Calculated properties

## TiN (space group Fm-3m), open step along [11-2] on the Ti-ended (111) surface, unreconstructed, one layer high, from the vicinal (243) surface with terraces 8.9 Å wide, second lowest-energy edge termination in PBEsol at midway chemical potentials, whose least coordinated atom is Ti with 2 neighbours, stoichiometric
DFT (PBEsol) results
lowering of the step energy by relaxation (per period): 376 meV
number of missing neighbours per period (within 2.53 Å, beyond the terraces'): 2
step period: 5.16 Å
step height: 2.43 Å